| Compound | Symmetry | Case | Functional | Remark | Energy of substitution [eV] |
|---|---|---|---|---|---|
| SrCu2Sb2 | Cmme | Ag substituting for Cu (5-fold site), 1 in 12 | PBE | - | 0.14 |
| A15 Nb₃Ga | Pm-3n | Pb_Ga, sublattice concentration 1/8 | SevenNet-0 (machine-learned potential) | - | 1.07 |
| zinc-blende ZnS | F-43m | Sb_S, sublattice concentration 1/16 | PET-OMAD-S (machine-learned potential) | - | 3.10 |
| monoclinic Ga₃AlAs₃Sb | Pm | Cd_Al, sublattice concentration 1/4 | r2SCAN | doubtful | 1.18 |
| L12 PtAu₃ | - | Zn_Pt, sublattice concentration 1/8 | PET-OMat-S (machine-learned potential) | - | -0.60 |
| orthorhombic CsAl₃ | F222 | Pb_Al (4-fold site), sublattice concentration 1/18 | LDA | doubtful: it includes the strain energy of another functional's geometry | -0.02 |
| C15 ScAl2 | Fd-3m | Hf substituting for Sc, 1 in 8 | PBE | doubtful: it includes the strain energy of another functional's geometry | 0.14 |
| trigonal SnGe | P3m1 | Sb_Ge (next to 4 Ge), sublattice concentration 1/12 | PBE | - | 0.08 |
| cubic PdSi | P2₁3 | Ga_Si, sublattice concentration 1/16 | revTPSS | doubtful: it includes the strain energy of another functional's geometry | -0.71 |
| rhombohedral K₃Au₃Sb₂ | R-3m | Sr_K (14-fold site), sublattice concentration 1/12 | PBEsol | doubtful | -0.53 |
| body-centered tetragonal ZnO | - | P_O, sublattice concentration 1/16 | r2SCAN | doubtful: it includes the strain energy of another functional's geometry | 5.01 |
| tetragonal WMo₂ | I4/mmm | Nb_W, sublattice concentration 1/9 | PBEsol | - | -0.41 |
| chalcopyrite CuAlS₂ | - | Si_Al, sublattice concentration 1/8 | LDA | - | 2.94 |
| orthorhombic ZrW₂TiSi₄ | Pmm2 | Sb_Si (next to 6 Si, 1 Ti, 3 W and 2 Zr), sublattice concentration 1/16 | PBE | doubtful: it includes the strain energy of another functional's geometry | 1.19 |
| trigonal SiGe₅C₆ | P31m | P_C (site 2 of 3), sublattice concentration 1/18 | PET-OMAD-S (machine-learned potential) | - | 0.54 |
| cubic TaFe₂ | Fd-3m | vanadium incorporated on the tantalum sublattice, sublattice concentration 1/8 | r2SCAN | doubtful: it includes the strain energy of another functional's geometry | 0.41 |
| monoclinic As₄P | Cm | Ge_As (site 3 of 8), sublattice concentration 1/24 | PET-OMAD-S (machine-learned potential) | doubtful: it includes the strain energy of another functional's geometry | 0.01 |
| tr3-CaSi₂ | - | As_Si, sublattice concentration 1/32 | PBEsol | - | -0.24 |
| triclinic Ge₃Sc₂Se₃Te₃ | P-1 | S_Se (6-fold site), sublattice concentration 1/9 | PBE | doubtful: it includes the strain energy of another functional's geometry | 0.04 |
| LaVGe3 | P63/mmc | Ba substituting for La, 1 in 6 | LAK | doubtful: it includes the strain energy of another functional's geometry | 1.30 |
| AlGaAs2 | I-4m2 | Se substituting for As (next to 2 Al and 2 Ga), 1 in 16 | PBE | doubtful: it includes the strain energy of another functional's geometry | 0.33 |
| tetragonal TaNbN | P4/nmm | S_N, sublattice concentration 1/8 | MACE-MPA-0 (machine-learned potential) | - | 1.90 |
| trigonal NbSi₅C₆ | P3m1 | P_C (site 4 of 6), sublattice concentration 1/24 | MACE-MPA-0 (machine-learned potential) | - | 2.00 |
| hexagonal Li₃Ag | P6₃/mmc | Cu_Li, sublattice concentration 1/18 | PBE | doubtful: it includes the strain energy of another functional's geometry | 0.19 |